1. gallium nitride (GaN) in P6₃mc, lattice N atom given an initial recoil energy, wurtzite structure, bonded to 4 Ga, 192-atom cell at 0 K, kicked along [0.45 -1 0.55 0.56], 32° from pointing at a bonded neighbour, on a line that passes 1.0 Å from the Ga atom 1.6 Å ahead, one trajectory after a recoil of 15.7 eV: RPBE on r²SCAN geometries (remark: not checked against measurements) trajectory's peak potential energy above that of the defect-free crystal 12.90 eV
2. boron nitride (BN) in F-43m, lattice B atom given an initial recoil energy, bonded to 4 N, 184-atom cell at 0 K, kicked along [0.27 -0.77 1], 48° from pointing at a bonded neighbour, on a line that passes 0.6 Å from the B atom 2.5 Å ahead, one trajectory after a recoil of 117 eV: HSE06 on r²SCAN geometries (remark: not checked against measurements) trajectory's peak potential energy above that of the defect-free crystal 84.16 eV